wurtzite gallium(III) nitride [P6_3mc], complex of substitutional lithium on the gallium site and substitutional tin on the gallium site (Li_{Ga}–Sn_{Ga}), defect charge -1, Cs point symmetry / PBEsol at r2SCAN's lattice / mean separation of the defect's lithium atom from 4 neighbouring nitrogen atoms 2.017 Å